Task: estimate the HSE result for Ba1 Pt1 Te1 (I4_1md).
Answer: V/N 29.0 Å³/atom